Calculated properties

When Be incorporated on the In sublattice in cubic In₂O₃ (charge 0, spin 1/2, on the In site with 6 O at a mean 2.19 Å, about C1 symmetry, nucleus: In with 6 O at 2.14 to 2.28 Å, 2.25 Å from the atom with the most spin) is calculated with r2SCAN on HSE06 geometries (remark: a lower, rearranged state exists; the isotropic part lacks core polarization), the Fermi contact hyperfine parameter a of ¹¹⁵In is -72.4 MHz and the axial hyperfine parameter b for indium-115 (with A∥ = a + 2b) is -1.98 MHz.